Computed values

Compound & Space group & System & Functional & Remark & Result \\
\hline
Cd2BiSbO6 & R3 & - & HSE06 & - & c44 32.74 GPa; mixing enthalpy with respect to R3 CdBiO3 and R3 CdSbO3 -147.4 meV/atom; VRH Poisson's ratio 0.346; longitudinal sound velocity vl (polycrystalline) 4.711 km s⁻¹; speed of sound (shear waves, polycrystal) 2.286 km s⁻¹; Debye temperature ΘD from the average sound velocity 319.6 K \\
trigonal Mn2PbO6 & No. 162 & (11-20) facet, 9.8-Å-thick slab & HSE12s & not the ground state; doubtful: this k-mesh is coarse for a metal & work function φ 7.8 eV \\
tetragonal TiPbO3 & No. 99 & substitutional vanadium on the Ti site, with 12.5% vanadium & r2SCAN+rVV10 & doubtful: it relaxed to a cell whose proportions differ from the given one's by over 8% & net spin magnetisation per cell 1 μB; max. atomic spin moment ms 0.745 μB \\
tetragonal Pd3RhCa4 & No. 123 & neutral Pd vacancy (site 2 of 3), simulation box of 32 atoms & OFR2 & - & near-Fermi-level density of states (DOS, window half-width ≈ 0.4 eV) 0.394 states/eV per atom \\
orthorhombic InNiCoSb & No. 51 & - & HSE03 & - & near-Fermi-level density of states (DOS, window half-width ≈ 0.4 eV) 0.363 states/eV per atom; spin polarization P close to the Fermi level -1.67 %; max. atomic spin moment ms 1.598 μB \\
rhombohedral Pt3IrSb8 & No. 148 & substitutional Bi on the Sb site (next to 3 Pt and 1 Sb), with 12.5% bismuth & LDA & doubtful & near-Fermi-level density of states (DOS, window half-width ≈ 0.4 eV) 0.419 states/eV per atom \\
monoclinic TiIn2F6 & No. 12 & (010) facet, 3.8-Å-thick slab & HSE06 & - & calculated band gap Eg 3.6 eV \\
triclinic Al2La3I2 & No. 2 & - & OFR2 & - & near-Fermi-level density of states (DOS, window half-width ≈ 0.4 eV) 0.665 states/eV per atom \\
tetragonal AuCuO2 & No. 98 & substitutional Cd on the Au site, 1 in every 8 substituted & r²SCAN & - & cell length a 4.389 Å; cell length c 10.64 Å; mean distance between the dopant and its 4 nearest neighbours 2.208 Å; ΔV/V (per-atom volumes) 0.226 % \\
tetragonal BiNiO4 & No. 109 & - & r²SCAN & - & cell volume per atom 12 Å3/atom \\
monoclinic Sn2TaHf2Se10 & No. 12 & neutral Sn interstitial, simulation box of 45 atoms & r²SCAN & doubtful: the cells may differ in a second way, such as a distortion that only some of them made, so their differences needn't come from the stated change & near-Fermi-level density of states (DOS, window half-width ≈ 0.4 eV) 0.213 states/eV per atom \\
rhombohedral ordered Mg0.2Zn0.8O & No. 160 & substitutional N on the O site (site 4 of 5), with 6.67% nitrogen & r²SCAN & doubtful & net spin magnetisation per cell 1 μB; max. atomic spin moment ms 0.485 μB \\
tetragonal Ta2NiO6 & No. 136 & substitutional Mn on the Ta site, 1 in every 8 substituted & PBEsol & doubtful & net spin magnetisation per cell 10.01 μB \\
cubic Mn2WSi & No. 225 & substitutional Nb on the W site, 1 in every 8 substituted & HSE06 & - & substitution energy E_sub -0.2 eV \\
tetragonal Mn3N2 & No. 123 & substitutional Ti on the Mn site (5-fold site), 1 in every 24 substituted & HSE06 & - & net spin magnetisation per cell 3.692 μB; max. atomic spin moment ms 3.914 μB \\
tetragonal SnIn2AgSr & No. 107 & neutral Sr vacancy, simulation box of 25 atoms & HSE06 & - & near-Fermi-level density of states (DOS, window half-width ≈ 0.4 eV) 0.266 states/eV per atom \\